* ScNi (No. 221), J ⟂ [100] within the (001) surface plane, single crystal, Fuchs-Sondheimer-type diffuse surfaces with p = 0: r2SCAN + a Boltzmann size-effect model (remark: not checked against measurements; its bulk resistivity comes from a calculation that missed its lab check) thin-film resistivity at 295 K (5 nm thick) 12.0 μΩ cm, thin-film resistivity at 295 K (10 nm thick) 10.3 μΩ cm, thin-film resistivity at 295 K (20 nm thick) 9.30 μΩ cm
* MgAg2Cd (Fm-3m), (001) top surface, current along [110], single crystal with fully diffuse surfaces: r2SCAN + a Boltzmann size-effect model (remark: not checked against measurements; its bulk resistivity comes from a calculation that missed its lab check) thin-film resistivity at 295 K (5 nm thick) 13.3 μΩ cm, thin-film resistivity at 295 K (10 nm thick) 9.18 μΩ cm, thin-film resistivity at 295 K (20 nm thick) 6.86 μΩ cm
* LiPd (No. 187), J ⟂ [-12-10] within the (10-11) surface plane, single crystal, Fuchs-Sondheimer-type diffuse surfaces with p = 0: r2SCAN + a Boltzmann size-effect model (remark: not checked against measurements; its bulk resistivity comes from a calculation that missed its lab check) thin-film resistivity at 295 K (5 nm thick) 27.6 μΩ cm, thin-film resistivity at 295 K (10 nm thick) 18.8 μΩ cm, thin-film resistivity at 295 K (20 nm thick) 13.7 μΩ cm
* C40 VSi2 (P6222), (11-20) top surface, current along [0001], single crystal with fully diffuse surfaces: r2SCAN + a Boltzmann size-effect model (remark: not checked against measurements; its bulk resistivity comes from a calculation that missed its lab check) thin-film resistivity at 295 K (5 nm thick) 42.3 μΩ cm, thin-film resistivity at 295 K (10 nm thick) 37.5 μΩ cm, thin-film resistivity at 295 K (20 nm thick) 35.4 μΩ cm